First-principles data

According to r2SCAN, MgZnNBr (space group #63) has a formation energy of -0.87 eV atom⁻¹.
At the r²SCAN+rVV10 level, Na3As (space group #194) shows a formation energy of -0.54 eV atom⁻¹. As measured, it has a formation enthalpy of -205 kJ/mol (single crystal, 298.15 K).
According to HSE06, Al4P2S3 (space group #36) has a formation energy of -0.98 eV atom⁻¹.
At the r²SCAN+U level, grattarolaite (Fe3O3(PO4)) shows a formation energy of -1.97 eV atom⁻¹.